First-principles data

Within harmonic transition-state theory on optB88-vdW//rev-vdW-DF2, the reaction HCHO* → HCO* + H* on Ru(0001) precovered with 2.9 CH2CHCH2 per nm² (1.02 nm² cell) (remark: the same calculation in rev-vdW-DF2 missed its lab check on clean surfaces' barriers; any barrier to entering the layer is left out) is found to have a log10 of the unblocked reaction probability per gas-surface encounter at 300 °C (no blocking by the layer) of 0.0.